| Compound | System | Functional | Remark | r_min(Nb-Nb) within the cluster [Å] | d_min(Si_surf) [Å] | Cluster net charge from Bader analysis [e] | Total Hirshfeld spin moment of the cluster [μB] | Adhesion energy relative to the free cluster frozen in its supported geometry (positive = bound) [eV] |
|---|---|---|---|---|---|---|---|---|
| Nb 5-mer on clean Si(100) reconstructed p(2×2) with buckled dimers | energetically preferred 3D or upright adsorption geometry | r2SCAN+rVV10 | an atom lies within the surface | 2.64 | 2.44 | 3.00 | 1.9 | 17.02 |